First-principles data

Calculations on SiH₄(ads) → SiH₃(ads) + H(ads) on Mo(110) at an O precoverage of 8.0 nm⁻² (A = 1.12 nm²) with harmonic transition-state theory on optB88-vdW//rev-vdW-DF2 (remark: the same calculation in rev-vdW-DF2 missed its lab check on clean surfaces' barriers; the layer rearranges into a higher form than its reference, and a lower one may exist; an adsorbed state may be short-lived; it may split as it lands) yield a decadic logarithm of the forward rate coefficient in s⁻¹ at 200 °C of 10.4, a decadic logarithm of the forward rate coefficient in s⁻¹ at 300 °C of 10.9 and a decadic logarithm of the forward rate coefficient in s⁻¹ at 400 °C of 11.3.